Computed values

one Ca atom on free-standing graphene with a six-atom hole (one ring) whose 6 rim atoms each carry one F | r²SCAN+rVV10 (remark: this method missed its lab check; a lower state that displaces an atom of the sheet isn't counted) | E_b at the lowest-energy site, relative to the free atom (positive = bound): 2.27 eV | energy at the most stable site relative to bulk Ca: -0.04 eV | ΔE_min (ref. adatom on pristine sheet): -1.08 eV
the reaction AlH2(Cp)* → AlH2* + (Cp)* on Al/Cu-terminated θ-CuAl2(101) | rev-vdW-DF2 (remark: this method puts whole depositions too far uphill) | ΔE of reaction with adsorbates at infinite separation: 0.09 eV
clean Al(111), ordered monolayer of the thiol C6H6S (R-SH → RS* + ½ H2, R = phenyl), coverage 3.63 molecules nm⁻², 1 per surface cell | optB88-vdW on rev-vdW-DF2 geometries (remark: not checked against measurements; a thicker slab binds a little more weakly) | ΔE_rxn per molecule (vs uncoated surface + gas, negative if favourable): -1.59 eV
MoSi2 in #139, freestanding NW (wire axis ∥ [100], D = 2.04 nm), 78 atoms/cell, cell formula Mo26Si52 | RPBE on rescaled r²SCAN geometries (remark: not checked against measurements) | energy per atom relative to the bulk crystal at 0 K: 0.386 eV/atom | effective surface energy γ_eff at 0 K (excess energy per nominal area): 2.31 J m-2
alpha-quartz SiO2, defect pair of a Zr-for-Si substitution and Cu in an interstitial position, charge +1, atom: Cu with 4 O at 2.03 to 2.14 Å, part of the defect | HSE06 ΔSCF on r²SCAN geometries (remark: such values missed their lab check, which had only other elements) | Cu 2p binding energy minus that of interstitial copper in charge state +1: -0.35 eV
bare Rh(111), ordered monolayer of the alkyne C20H38 (R-C≡CH → RCC* + ½ H2, R = octadecyl), 5.36 molecules per nm², 1 per cell | BEEF-vdW on rev-vdW-DF2 geometries (remark: not checked against measurements) | ΔE_rxn per molecule (vs uncoated surface + gas, negative if favourable): -2.76 eV | φ (uncoated substrate): 5.37 eV
bilayer of ZrSSe (S-Zr-Se from the bottom) on GaSe sliding from AbbA BcA to AbbA CaB stacking, stacking written from the bottom layer up, anion sites capitalized, lattice mismatch fully accommodated by strain | LDA (remark: not checked against measurements) | peak interlayer shear stress (out of AbbA BcA stacking): 399 MPa
normal spinel MgAl2O4, W in an interstitial position | r²SCAN with HSE06 band edges (remark: a lower state may be missing; an unsure finite-size correction) | ZPL (e⁻ capture at q = +4): 4.52 eV | relaxation energy E_rel (electron capture, initial charge +4): 1.20 eV | ⟨ħω⟩ (e⁻ capture, initial q = +4): 91 meV | S (Huang–Rhys, lower bound) for e⁻ capture at q = +4: 13.2 | classical energy barrier to non-radiative electron capture by the defect in charge state +4: 2.29 eV | FWHM at 300 K of the luminescence from electron capture by a centre of charge +4: 0.80 eV
GeO2 on Ge(001), Ge atom (bonded to 3 Ge at 2.42 to 2.47 Å; 0.0 Å from the defect's centre; 0.8 Å into the Ge from the interface) at a Ge dangling bond (backed by three Ge) (charge 0; spin moment 1 μB; 0.8 Å into the Ge from the interface) in a stack | HSE06 (remark: one small model of the interface) | IAO atomic charge of germanium in the electronic ground state: 0.02 e
diamond cubic Si in #227, defect pair of substitutional Te and F in an interstitial position, charge 0, spin 1/2, about C3v symmetry, nucleus: Si with 4 Si at 2.35 to 2.36 Å, 3.68 Å from the atom with the most spin, mean of 6 alike | HSE06 (remark: the cell is far too small for this state; sensitive to the k-mesh) | atomic spin population (Voronoi partitioning): 0.012 electrons | l = 0 projected spin population in the atom's PAW sphere: 0.001 electrons | l = 1 component of the spin population in the atom's PAW sphere: 0.001 electrons | integrated d spin density inside the atomic PAW sphere: 0.001 electrons
β-Ga2O3, Tc-for-Ga substitution, charge +1, spin 3/2, on the Ga site with 6 O at a mean 2.00 Å, about Cs symmetry, nucleus: Tc with 6 O at 1.97 to 2.05 Å, part of the defect and with the most spin | HSE06 (remark: transition-metal guests' couplings missed their lab check; the orbital term is left out, and may be large) | a_iso for technetium-99: -335 MHz | ⁹⁹Tc dipolar hyperfine constant b (A∥ = a + 2b): 4.35 MHz
RuTi in #221, Ni-for-Ti substitution | r2SCAN (remark: not checked against measurements) | solution energy of Ni relative to bulk Ni and bulk Ti: 2.26 eV
H-covered diamond(110), neutral Al atom on C's site, 1.07 nm² cell | rev-vdW-DF2//r²SCAN+rVV10 (remark: r2SCAN+rVV10 missed its lab check; includes a rearrangement of the surface) | segregation energy from the fifth to the second atomic layer (negative if favourable): -1.43 eV
HfZrO4 in #7, defect pair of a Sc-for-Hf substitution and an O vacancy, at an O site coordinated by 2 Hf and 1 Zr (mean distance 2.11 Å), magnetic moment 0 μB in charge state +1 and 1 μB in charge state 0 | r2SCAN (remark: the host also self-traps holes; such energies were too low in their lab check) | vertical luminescence energy for valence-band hole capture, initial defect charge 0: 2.19 eV | vertical optical transition energy for hole ionization at q = +1: 4.23 eV
Hf2Si2O5N2 in the amorphous state, reaction Si-N + HBr → Si-Br + H-N of one molecule with one Si-N bond, lowest-lying among such bonds considered | rev-vdW-DF2 on r²SCAN+rVV10 geometries (remark: the same calculation in r2SCAN+rVV10 missed its lab check on reaction energies; a learned potential made the glass; the search is unsure in glasses with a metal) | overall reaction energy from the free gas molecule and guest-free glass to the product (negative if downhill): -0.31 eV
Al(CH3CH(CH2)CH3) adsorbed on Al-terminated NiAl(100) | rev-vdW-DF2 | net QTAIM charge on the adsorbate: 0.24 e | ΔΦ_ads at an area of 1.0 nm² per adsorbate: 0.06 eV | harmonic ν_max of the adsorbate: 2997 cm-1
aqueous oxidation of the Si-H bond of SiH(CH3)2-H (a cluster model of hydrogen-rich SiC or SiCO) by H2O2, microsolvated by 3 additional H2O, etchant at 1 M, multistep oxidative route, not the lowest identified | r²SCAN-D4/SMD//B3LYP-D4 (remark: this method missed its lab check) | Gibbs energy of activation at 25 °C taken as the largest increase from the reactants or any preceding minimum: 144.1 kJ mol⁻¹
Ga dangling bond (backed by two As and one O) with added O near the interface of Al2O3 on cation-terminated In0.5Ga0.5As(001), distance into In0.5Ga0.5As from interface 1: 0.4 Å (upper cation-terminated (001) face of In0.5Ga0.5As, Al2O3 overlayer) | TASK (remark: one site in one model; a metastable level in HSE06; a lower structure may be missing; the passivant also bonds to other atoms; the same calculation in HSE06 missed its lab check) | energy of the +1/0 transition level relative to the valence-band edge of In0.5Ga0.5As: 0.17 eV
amorphous In-Ga-Zn oxide (In:Ga:Zn = 3:1:1), In atom (with a share of the trapped electrons; neighbours O at 2.12, 2.16 and 2.25 Å; nearest metal Zn at 2.80 Å; 1.58 Å from the defect) at an O vacancy with one H 2.2 Å away (charge -1; as H on metal; the missing O was bonded to 2 In and 1 Zn; the metals nearest to the vacant site are In at 1.6 Å, Zn at 1.7 Å, In at 2.4 Å, Ga at 3.3 Å and In at 3.5 Å) | r2SCAN (remark: not checked against measurements; a learned potential made the glass; it may ionize in a larger cell; metals trap two of the electrons, and in HSE06 such forms are almost never as stable as charge +1; without the cell's charged background, about 0.2 eV higher per unit of positive charge; with the core hole its sign may differ) | ΔE_B(In 1s, initial state) with respect to the pristine-film In average: 0.18 eV | initial-state In 1s core-level binding energy shift relative to the same atom in the defect-free structure: 0.56 eV
reaction Ru(CH2CHCHCH2)(PhEt)* → Ru(CH2CHCCH2)(PhEt)* + H* on Ru(10-15) precovered with 11.8 H per nm², 1.69 nm² cell, PhEt: ethylbenzene | rev-vdW-DF2 (remark: this method missed its lab check on clean surfaces' barriers; an adsorbate's ring lies on the surface, and has nearly left its metal) | energy barrier for the surface reaction from the adsorbed initial state: 0.80 eV
gas-phase reaction of W(CO)5 with H2S giving the oxidative-addition product WH(SH)(CO)5 | CCSD(T)//ωB97X-D3(BJ) (remark: the same calculation in ωB97M-V missed its lab check on transition metals' reaction enthalpies; the path may end in a higher isomer of the product) | reaction enthalpy ΔH_r (298 K): -84.1 kJ mol⁻¹
zinc-blende ZnTe, defect pair of a P-for-Te substitution and a Zn vacancy, ground-state structure at each charge state q | HSE06 (remark: the pair may not be bound; not checked against measurements) | relaxation volume (charge state -2, electron reservoir at the VBM): -25.1 Å³ | relaxation volume in charge state -2 with the Fermi level at the conduction band minimum: -60.1 Å³ | dE_f/dε_∥ ((001) biaxial strain, tension positive, charge state -2, E_F = E_VBM): 69 meV/% | first derivative of the defect formation energy with respect to tensile strain, [110] uniaxial stress, q = -2, Fermi level pinned at the top of the valence band: 34 meV/%
grain-boundary diffusion of Sb along the Σ11 (113)[1-10] symmetric tilt boundary of fcc Ir | PBEsol (remark: the same calculation in r2SCAN missed its lab check) | E_m of the Sb–vacancy complex on Ir sites, ∥ [1-10]: 2.02 eV | E_m of the Sb–vacancy complex on Ir sites, ∥ [33-2]: 3.24 eV
zinc-blende CdTe in #216, defect pair of a Cd vacancy and H in an interstitial position, charge -1, C3v symmetry, local vibrational mode: the 2nd highest of 2, a bend or wag of H across its bond to Te, 2-fold degenerate | PBEsol at r²SCAN's lattice | ω_harm (64-site cell, 1 k-point): 369 cm-1
Bi3SbTe6 in #166, I-for-Te substitution, ordered alloy, Wyckoff position 3a, coordinated by 6 Bi at an average distance of 3.26 Å | HSE06 + a hydrogenic model with r²SCAN's band mass (remark: spin-orbit coupling matters here, and is left out; this method missed its lab check) | (+/0) CTL above the VBM: 0.72 eV | (+/0) CTL below the CBM: 0.00 eV
amorphous In-Ga oxide (In:Ga = 2:1), O atom (bonded to 2 In and 1 Ga; 3.89 Å from the defect) at an O vacancy holding one H (charge -1; as H on metal; the missing O was bonded to 2 In and 2 Ga; nearest metals In at 1.9 Å, Ga at 2.1 Å, In at 2.2 Å, Ga at 2.3 Å and Ga at 3.4 Å) | LAK on r²SCAN geometries (remark: such values missed their lab check; a learned potential made the glass; it may ionize in a larger cell; metals trap two of the electrons, and in HSE06 such forms are almost never as stable as charge +1; includes a lasting rearrangement of the glass) | nuclear quadrupole coupling constant C_Q of ¹⁷O: -3.29 MHz
vacuum-separated ZrO2 (001) slab containing 6 cation layers and constructed from the monoclinic structure (space group P21/c), 2×1 lateral cell (54 Å²), no adsorbates, 1 substitutional Ba at Zr sites and 1 V_O, dopants in the subsurface cation layer | r²SCAN+rVV10 (remark: not checked against measurements; includes a lasting rearrangement of the host) | average bond-vector distortion on doping, cation layer 1 counted from the dopant side: 0.72 Å | average bond-vector distortion on doping, cation layer 2 counted from the dopant side: 0.52 Å | average bond-vector distortion on doping, cation layer 3 counted from the dopant side: 0.12 Å | average bond-vector distortion on doping, cation layer 4 counted from the dopant side: 0.05 Å | average bond-vector distortion on doping, cation layer 5 counted from the dopant side: 0.02 Å | average bond-vector distortion on doping, cation layer 6 counted from the dopant side: 0.02 Å
antipolar Pbca phase of ZrO2 with Ba and Nb substituted on 3.12% and 6.25% of the cation sites, respectively, zero pressure, one Zr29Nb2BaO64 SQS | r²SCAN+rVV10 | mean atomic charge of Nb from Bader analysis: 2.87 e | mean atomic charge of Zr from Bader analysis: 2.69 e | mean atomic charge of Ba from Bader analysis: 1.54 e | mean atomic charge of O from Bader analysis: -1.33 e
BP (F-43m) with Te replacing 1.56% of the P atoms (6.7×10²⁰ cm⁻³), neutral dopants on a regular lattice, r2SCAN cell of the dopant-free crystal, SOC off | r2SCAN (remark: not checked against measurements) | E_F − E_C (undoped host with the same number of electrons in jellium): 0.193 eV
gallium zinc oxide (amorphous, 5 Ga per 1 Zn), Ga atom (with a share of the trapped electrons; neighbours O at 1.89, 1.93 and 2.00 Å; nearest metal Zn at 2.45 Å; 3.59 Å from the defect) at interstitial H (charge -1; as a hydroxyl; nearest metals Ga at 2.3 Å, Ga at 2.6 Å, Ga at 2.7 Å, Zn at 3.0 Å and Ga at 3.2 Å) | LAK on r²SCAN geometries (remark: such values missed their lab check; a learned potential made the glass; metals trap two of the electrons; includes a lasting rearrangement of the glass; the sign means little, as η is near 1) | ⁷¹Ga C_Q: -28.5 MHz | quadrupolar asymmetry: 1
hexagonal BN, defect pair of a Be-for-B substitution and a B vacancy, at the measured lattice, charge -1, spin 1/2, about C1 symmetry, nucleus: N with 3 B at 1.43 to 1.45 Å, 2.36 Å from the atom with the most spin | HSE06 | ¹⁴N isotropic hyperfine coupling constant: 14.1 MHz | ¹⁴N dipolar HFCC A_dip (A∥ = A_iso + 2A_dip): 2.74 MHz | ¹⁴N NQCC: 0.36 MHz | η_EFG: 0.85 | atomic spin population (Voronoi partitioning): 0.043 electrons | l = 0 projected spin population in the atom's PAW sphere: 0.005 electrons
oxygen vacancy near the a-Al2O3/β-Ga2O3(-201) interface, β-Ga2O3, 6.0 Å from interface 1 | HSE06 (remark: one site in one model; shallow levels aren't counted) | equilibrium charge state for E_F at E_V of β-Ga2O3: 2 e | thermodynamically stable charge state with Fermi level at the conduction band edge of β-Ga2O3: 0.00 e